1. atomic N on hydroxylated monoclinic ZrO2(001) bearing 7.5 bridging OH per square nanometre, 0.93 adsorbates per nm²: rev-vdW-DF2//r2SCAN+rVV10 (remark: not checked against measurements; a bond of the surface opens) adsorption energy (negative if bound) -2.02 eV, E_ads (vs. ½ N2) 3.14 eV
2. atomic F on Si-terminated tetragonal WSi2(112) with 14.5 F per nm² preadsorbed, in-plane cell area 1.24 nm²: RPBE//rev-vdW-DF2 (remark: the same calculation in rev-vdW-DF2 missed its lab check on clean surfaces; the surface itself rearranges; the layer rearranges into a lower form than its reference; may include a further rebuilding of the surface) adsorption energy E_ads (negative = bound) -3.32 eV, change in adsorption energy relative to the clean surface (positive = weaker binding) 1.94 eV
3. Si2H6 adsorbed on the (321) face of molybdenum with an existing adlayer of 1.8 acac/nm², 1.67 nm² cell, acac: acetylacetonate: r2SCAN+rVV10//rev-vdW-DF2 (remark: the same calculation in rev-vdW-DF2 missed its lab check on clean surfaces; an adsorbed state may be short-lived; only a state on top of the layer, and a chemisorbed one may have been missed; it may split as it lands; the layer has a lower arrangement that the search missed) adsorption energy E_ads (negative = bound) -0.41 eV
4. TaF5 on Si-precovered (11.8 nm⁻²), Si-terminated TaSi2(10-12), in-plane cell area 1.53 nm²: optB88-vdW//rev-vdW-DF2 (remark: the same calculation in rev-vdW-DF2 missed its lab check on clean surfaces) adsorption energy E_ads (negative = bound) -0.96 eV, change in adsorption energy relative to the clean surface (positive = weaker binding) -0.11 eV